an O vacancy with added 2 H near the interface of SiO2 on 4H-SiC(11-20), 0.6 Å into the amorphous SiO2 from interface 1 by HSE06 hybrid DFT (remark: one site in one model; the passivant doesn't stay bonded at the defect; the defect moves or rebonds away from this site; this method missed its lab check) → thermodynamic charge-state transition energy (+1/0) measured from the valence band top of 4H-SiC 1.20 eV